Calculated properties

monoclinic SbAs$_{3}$O$_{2}$S$_{4}$ (Cm); rVV10; mean distance from As to its nearest neighbour: 2.144 Å; mean distance from Sb to its nearest neighbour: 2.032 Å